Simulation summary

With r²SCAN+U, we obtain for thortveitite-type dimanganese diphosphate a computed least direct gap of 4.32 eV.

Calculations on ThMo6Se8 (R-3) with r²SCAN yield a computed least direct gap of 1.01 eV.

With HSE, we obtain for MgNiO3 (R-3) a computed least direct gap of 3.20 eV.

Calculations on Be9Zn3As4Te6 (C222) with HSE yield a computed least direct gap of 1.45 eV, a computed band gap with spin-orbit coupling of 1.26 eV, a density of 5.09 g/cm³ and an energy above competing phases of 75 meV/atom.

Calculations on BeSi2As2 (I-4m2) with r²SCAN yield a computed least direct gap of 0.78 eV.

With HSE, we obtain for Na2Ba2HgPo2Te (R-3m) a computed least direct gap of 1.74 eV.

With HSE06+D3, we obtain for ZnBe3Te4 (I-42m) a computed least direct gap of 2.60 eV, a computed band gap with spin-orbit coupling of 2.29 eV, a density of 5.51 g/cm³ and an energy above competing phases of 14 meV/atom.

With HSE, we obtain for Sr2BiScO6 (P21/c) a computed least direct gap of 3.97 eV, a density of 6.37 g/cm³ and an energy above competing phases of -50 meV/atom.

Calculations on Pb2(BF4)F3 (P-1) with r²SCAN+rVV10 yield a computed least direct gap of 5.51 eV.

With HSE, we obtain for Zn2Au3TaO6 (C2/m) a computed least direct gap of 1.94 eV and a computed band gap with spin-orbit coupling of 1.73 eV.

With HSE, we obtain for KHTe2O6F2 (P-1) a computed least direct gap of 4.85 eV and a computed band gap with spin-orbit coupling of 4.56 eV.

With r²SCAN+rVV10, we obtain for ordered Ga0.5Al0.5Sb (R3m) a computed least direct gap of 0.70 eV.